| Compound | Symmetry | System | Theory | Remark | Result |
|---|---|---|---|---|---|
| amorphous HfO2 with 6.7 OH groups/nm² | - | O atom (in C2F3O2; bonded to C, and to Hf of the surface; one of 2 alike) of reacted CF3COOH (split into C2F3O2 (on Hf) and H (on O)), adsorbed at a surface density of 0.84 × 10¹⁴ per cm² | r2SCAN on r2SCAN+rVV10 geometries | one small patch, and a learned potential made the glass; other products may be lower | atoms-in-molecules (AIM) charge on O in the ground state -1.23 e; Bader charge of O with the core hole (hole charge included) -0.70 e; change in adsorbate Bader electron population from the ground state to the core-hole state (overestimates electron transfer) 0.15 |
| SnBr4 on hydroxylated α-cristobalite SiO2(101) with 4.9 Q3 silanols per nm² | - | coverage 0.61 × 10¹⁴ cm⁻², molecular state | r2SCAN+rVV10 | this method missed its lab check | adsorbate binding energy E_b (more negative = stronger binding) -0.60 eV |
| 2% biaxially compressed free-standing ML 2H-MoS2 containing one Cl_S defect | - | - | HSE06 | not checked against measurements | neutral formation energy from Cl2 gas and α-S 1.39 eV |
| reaction Sc(Cp)* → Sc* + (Cp)* on Sc/Si-terminated ScSi(010) (axes c < a < b) | - | - | harmonic transition-state theory on optB88-vdW//rev-vdW-DF2 | the same calculation in rev-vdW-DF2 missed its lab check on barriers; the program warned about an electronic state; DFT didn't follow the whole path | log10 k_fwd (s⁻¹) at 200 °C 0.5; log10 k_fwd (s⁻¹) at 300 °C 2.6; log10 k_fwd (s⁻¹) at 400 °C 4.2; log10 of the backward rate constant in site⁻¹ s⁻¹ at 300 °C and unit coverages 9.2 |
| WC-type molybdenum monocarbide | - | r2SCAN lattice parameters and atomic positions | LAK | - | areal ballistic conductance for transport normal to the (0001) plane 0.317 ×10¹⁵ S/m²; areal ballistic conductance for transport normal to the (10-10) plane 0.419 ×10¹⁵ S/m²; areal ballistic conductance for transport normal to the (11-20) plane 0.421 ×10¹⁵ S/m²; areal ballistic conductance for transport normal to the (10-11) plane 0.419 ×10¹⁵ S/m² |
| GeSi3 | P-4m2, no. 115 | Mn_Si center, ordered alloy, Wyckoff 2g, site coordination 2 Si + 2 Ge, d_avg = 2.38 Å | r2SCAN with HSE06 band edges | less sure for a partly filled d or f shell; this method missed its lab check | donor level (+/0) above E_v 0.26 eV; donor level (+/0) below E_c 0.67 eV; acceptor level (0/-) above E_v 0.61 eV; acceptor level (0/-) below E_c 0.31 eV |
| gas-phase dissociative ionization e⁻ + disilazane → SiH3NHSiH2⁺ + H + 2 e⁻ | - | - | B2GP-PLYP-D3(BJ)//ωB97X-D3(BJ) | not checked against measurements | minimum energy thermochemically required for the reaction at 0 K 10.31 eV |
| hydrolysis of the Ge–Te bond in the GeTe cluster model GeH2(OH)-TeGeH3 by H2O in aqueous solution | - | extra explicit H2O: 3, medium: pure water, mechanism: direct with no adduct | r2SCAN-D4/SMD//B3LYP-D4 | this method missed its lab check; the change with temperature is unreliable | log10 of the Eyring rate constant per bond (s⁻¹) in pure water at 80 °C 3.2; log10 of the Eyring rate constant per bond (s⁻¹) in pure water at 160 °C 3.4 |
| reaction Mo(N(CH3)2)4(g) + Si2H6(g) → MoSi2(s) + 4 CH3NCH2(g) + 5 H2(g) | - | - | r2SCAN+rVV10//rev-vdW-DF2 | this method missed its lab check, putting depositions too far uphill | electronic energy change of the reaction, ΔE 1.76 eV; Δ_rG at 200 °C, p_i = 1 bar for every gas -3.37 eV; Δ_rG at 300 °C, p_i = 1 bar for every gas -4.27 eV; Δ_rG at 400 °C, p_i = 1 bar for every gas -5.19 eV |
| hydrogen-free a-SiOC containing 9 at.% carbon (Si42C10O64 cell) | - | one H2O molecule, diffusion bottleneck of a single cell, in an Si14C2O12 ring, centered 2.95 Å from the closest atom of the guest-free glass, closest contact d(H–O) = 2.17 Å | PBE0-D3(BJ) on r2SCAN+rVV10 geometries | not checked against measurements; the glass is a bond-switching model; for the intact gas, which may also react with the glass | activation energy of permeability (peak of the lowest-barrier path across the glass, gas-phase reference) -0.26 eV; diffusion barrier (highest point on the lowest-barrier path through the glass, relative to the lowest-energy site) 0.31 eV |
| bare RuAl(110) | - | F atom (bonded to Al of the surface) of reacted XeF2 (split into Xe (on Ru), F (on Al) and F (on Al and Ru)), coverage 1.00 per nm² | r2SCAN+rVV10 | other products may be lower | adsorbate–surface F–Al bond length 1.76 angstrom; vertical position with respect to the top non-H surface atom prior to adsorption 1.5 angstrom |
| low-density a-InGaZnO4 model with ρ = 4.75 g·cm⁻³ | - | O atom (bonded to 2 In and 1 Ga; 3.39 Å from the defect) at an O vacancy holding one H (charge -1; as H on metal; the missing O was bonded to 1 In, 1 Ga and 1 Zn; nearest metals Zn at 1.6 Å, Ga at 2.0 Å, In at 2.5 Å, Ga at 3.2 Å and Zn at 3.7 Å) | HSE06 on r2SCAN geometries | such values missed their lab check; a learned potential made the glass; metals trap two of the electrons, and in HSE06 such forms are almost never as stable as charge +1 | ¹⁷O C_Q 5.95 MHz |
| elementary step AlH(CH3)2Cl* + ScCl2* → Al(CH3)2Cl* + ScHCl2* on Al/Sc-terminated Al3Sc(111) | - | - | rev-vdW-DF2 | the barrier may be too low, as DFT didn't follow the whole path | Al–H distance in the transition state, breaking bond 2.11 angstrom; H–Sc distance in the transition state, forming bond 2.26 angstrom; abs(ν_imag) at the TS, rigid slab 85 cm^-1; net adsorbate charge at the transition state from Bader analysis -0.95 e; ΔZPE‡ (forward) -0.04 eV |
| MoSe2-MoSe2-WSe2 van der Waals stack with stacking sequence AbA-BaB-AbA from the bottom up | - | stacking written from the bottom layer up, anion sites capitalized, lattice mismatch fully accommodated by strain | HSE06 on r2SCAN+rVV10 geometries | not checked against measurements | calculated energy gap 1.61 eV |
| cleavage of the CI–H bond in gas-phase CHI | - | - | ωB97M-V//ωB97X-D3(BJ) | not checked against measurements; a ground state's spin is unsure | BDE at 0 K 3.52 eV |
| otherwise H-covered Si(110) | - | band of the bend of GeH bonded to two Ge and two Si (2 modes per cell) at the reacting site after the step GeH3* → GeH* + H2(g) (at two bonded surface atoms (Ge-GeH3 and Ge-H)), 1.3 nm² cell | r2SCAN+rVV10 | the product may have lower forms | intensity-weighted band centre (harmonic) 572 cm^-1; harmonic freq. (deuterated, H → D) 411 cm^-1 |
| Rh(acac)2 on Rh(111) with 23.5 preadsorbed B atoms per nm² | - | 1.57 nm² cell, acac: acetylacetonate | rev-vdW-DF2 | this method missed its lab check on clean surfaces; the surface itself rearranges; the layer rearranges into a higher form than its reference, and a lower one may exist; the layer has a lower arrangement that the search missed; the search may have missed a lower arrangement of the layer | formation energy ΔE_f with respect to solid rhodium and gaseous CH4, H2O and H2 7.23 eV |
| a-Al2SiO5 | - | reaction Si-O + HF → Si-F + H-O of one molecule with one Si-O bond, for cleavage of one 1.61 Å bond chosen for its low final-state energy, with attack on Si bound to 4 O and the leaving O bridging 1 Si and 1 Al at 155° | r2SCAN+rVV10 | a learned potential made the glass | calculated Γ-point band gap of the cell before the molecule is introduced 4.51 eV |
| clean Si0.5Ge0.5(001)-2×1 | - | band of the symmetric Si-H stretch of SiH3 bonded to Si (one mode per cell) at the reacting site after the step SiH4(g) → SiH3* + H* (at the two atoms of one dimer (bare Si and bare Si)), 2.5 nm² cell | rev-vdW-DF2 | not checked against measurements; the product may have lower forms | infrared band strength per cell for out-of-plane polarisation 9.2 km/mol |
| initially bare TiN(100), after adsorbing 8.4 O per nm² | - | reaction 1/2 O2(g) → O(surface), 0.71 nm² cell | r2SCAN+rVV10 | not checked against measurements; a rebuilt layer, which a real surface needn't reach; the slab may be too thin | mean energy of reaction for building up this coverage from zero -3.45 eV; interval-averaged reaction energy (coverage from 5.6/nm² to the current coverage) -3.41 eV |
| single V atom on freestanding monolayer h-BN with a single B vacancy whose 3 rim atoms are exchanged for O | - | - | rev-vdW-DF2 on r2SCAN+rVV10 geometries | the same calculation in r2SCAN+rVV10 missed its lab check | −ΔE_ads at the most stable site, relative to the free atom 0.83 eV; penetration transition-state energy vs. free atom 0.94 eV; ΔE_min (ref. adatom on pristine sheet) -0.06 eV; relative energy of the pass-through transition state (zero: adatom on pristine sheet) 1.71 eV |
| gas-phase reaction V(OMe)4 + H2O → V(OH)(OMe)3 + MeOH | - | - | ωB97M-V//PBE0-D3(BJ) | not checked against measurements | enthalpy change of the reaction at 298 K 10.6 kJ mol⁻¹; reaction Gibbs energy, Δ_rG, at T = 298 K and p = 1 bar 5 kJ mol⁻¹; reaction Gibbs energy, Δ_rG, at T = 500 K and p = 1 bar -1 kJ mol⁻¹; reaction Gibbs energy, Δ_rG, at T = 700 K and p = 1 bar -7 kJ mol⁻¹ |
| Σ25 (430)[001] symmetric tilt grain boundary in rock-salt ZrN | - | - | RPBE | not checked against measurements; may depend on the cell's size | grain boundary energy 1.607 J m-2 |
| pentatitanium trisilicide | P63/mcm, no. 193 | W_i center | optB86b-vdW on r2SCAN geometries | not checked against measurements; it pushes an atom of Si off its site | dissolution energy of W, referenced to bulk W 2.73 eV |
| peroxide state of self-trapped holes (charge +2) in amorphous In-Zn oxide with cation ratio In:Zn = 2:1 | - | on atoms within a few Å of an O site at the top of the valence band, originally bonded to Zn at 1.91 Å, Zn at 2.13 Å, In at 2.14 Å, In at 2.18 Å | r²SCAN | a learned potential made the glass; not checked against measurements, and a related check on crystals missed; one site in one model; includes a lasting rearrangement of the glass | transition level (2+/0) below E_c 0.82 eV; transition level (2+/0) above E_v 0.06 eV |
| Si–Si oxidation in SiH2(OH)–SiH(SiH3)2 (Si cluster model) by CH3COOOH(aq) | - | 3 extra explicit H2O, [etchant] = 1 M, multistep oxidation, not the lowest path found | r2SCAN-D4/SMD//B3LYP-D4 | this method missed its lab check | free energy of activation ΔG_act (25 °C, max. rise from reactants or any prior minimum) 57.0 kJ mol⁻¹ |
| gaseous SnMe2 | - | name: dimethyltin | ωB97M-V//ωB97X-D3(BJ) | - | proportion of Sn 5p character in the vertically ionised molecular orbital 44 %; proportion of C 2p character in the vertically ionised molecular orbital 24 %; proportion of Sn 5s character in the vertically ionised molecular orbital 22 %; proportion of H 1s character in the vertically ionised molecular orbital 5 %; RMS radius of the orbital vacated by vertical ionization 1.9 angstrom |
| zinc monoxide | - | Vac_Zn–F_O center, charge +1, spin 1, about Cs symmetry, nucleus: Zn with 4 O at 1.94 to 2.01 Å, 2.01 Å from the atom with the most spin, mean of 2 alike, the higher in isotropic coupling's size of 2 such | HSE06 | the isotropic part lacks core polarization | ⁶⁷Zn A-tensor principal value closest to zero -8.30 MHz; intermediate-magnitude principal value of the ⁶⁷Zn hyperfine tensor -8.94 MHz; ⁶⁷Zn principal hyperfine coupling constant (largest in magnitude) -11.4 MHz |
| clean Ge(001) 2×1 | - | reaction SiH2Cl2(g) → SiHCl2* + H* (dissociative adsorption) at neighbouring atoms of two dimers in one row (bare Ge and bare Ge), 2.56 nm² slab cell | RPBE//r2SCAN+rVV10 | r2SCAN+rVV10 missed its lab check on barriers | E_a (relative to the adsorbed state) 0.28 eV; saddle-point energy relative to the separated reactants 0.68 eV; reverse barrier 1.23 eV; overall energy barrier (largest rise from any state to a later one) 0.68 eV |
| gaseous Al(CH2SiMe3)Cl2 | - | name: dichloro(trimethylsilylmethyl)aluminium | ωB97M-V//ωB97X-D3(BJ) | - | vertical IP 10.01 eV |
| rhombohedral YOF | R-3m | W on Y's site | r²SCAN | - | d_NN(W–O) at q = -2 2.04 angstrom; distance of the W atom from the lattice site, charge -2 1.06 angstrom; d_NN(W–O) at q = -3 1.97 angstrom; distance of the W atom from the lattice site, charge -3 0.58 angstrom; d_NN(W–O) at q = -4 2.05 angstrom; distance of the W atom from the lattice site, charge -4 0.61 angstrom |
| protolytic equilibrium [MoO2(C2H4NO2)(C2H5NO2)(OH)] ⇌ [MoO3(C2H4NO2)(C2H5NO2)]⁻ + H⁺ in aqueous medium | - | ligand, in any protonation state: glycinate | ωB97M-V/SMD//B3LYP-D4 with 12 explicit outer waters | this method missed its lab check; the method's mean absolute error on like measurements is 1.6 log units | negative base-10 logarithm of the acid dissociation constant at 25 °C 1.0; standard Gibbs free energy change for the reaction at 25 °C 5.5 kJ mol⁻¹ |